First-principles data

PET-OMat-S (machine-learned potential) predicts that Ba2TiVO6 (space group P4/mmm, #123) has a max. Γ phonon freq. (computed cell) of 617.7 cm-1.
PET-OMAD-S (machine-learned potential) gives Cs2PdBr4 (space group P4/mmm, #123) a max. Γ phonon freq. (computed cell) of 251.4 cm-1.
PBEsol gives AlGa3N4 (space group Pm-3m) a max. Γ phonon freq. (computed cell) of 602.8 cm-1 and a ΔE_mix vs. Fm-3m AlN and Fm-3m GaN of 25.21 meV/atom.
PBE+D3 gives Zn2Cd2S3Se (space group Amm2, #38) a max. Γ phonon freq. (computed cell) of 304.3 cm-1.